bare NiSi (010) substrate (Pnma axes, b < a, c), surface Ni atom (bonded to 4 Si, and to Cl of the adsorbate; 0.2 Å above the adsorbate-free surface's top heavy atom; one of 2 alike) beside intact adsorbed SOCl2, at a coverage of 0.89/nm² | r²SCAN on r²SCAN+rVV10 geometries (remark: the thin slab distorts; the surface is metastable, as it has a lower form; at best metastable, as a reacted form is lower) | Bader effective charge of nickel in the ground state -0.33 e | QTAIM charge of Ni in the presence of the core hole, including the hole's charge 0.02 e